DFT results

## cubic Bi3Ga4Sb (No. 215)
r²SCAN+rVV10 results
modulus of rigidity (G): 27 GPa
Young's modulus E: 68 GPa